DFT results

- RaAl₂Se₄ (C222): HSEsol computed direct band gap 2.82 eV, calculated density 4.86 g/cm³, E_hull (compound itself excluded from the hull) 94 meV per atom
- Cs₂CuSb (P4₂/m): HSE06 hybrid DFT computed direct band gap 1.82 eV
- chromium antimony trisulfide (Pnma): HSE06 hybrid DFT computed direct band gap 2.15 eV
- BiCrCl₆ (P6₃): r2SCAN+U+rVV10 computed direct band gap 2.81 eV
- TbAuO₂ (R3̄m): r2SCAN meta-GGA (remark: 4f levels left out) computed direct band gap 3.06 eV
- LiLaC₄ (C2): HSE06 hybrid DFT computed direct band gap 3.44 eV
- BaAu₂SnS₄ (I222): HSE06 hybrid DFT computed direct band gap 2.28 eV, calculated density 5.93 g/cm³, E_hull (compound itself excluded from the hull) -10 meV per atom; vs expt.: BaAu2SnS4 (C2221): density = 6.418 g/cm³ (X-ray density)
- LuCuTe₂ (R3m): HSE06 hybrid DFT computed direct band gap 2.00 eV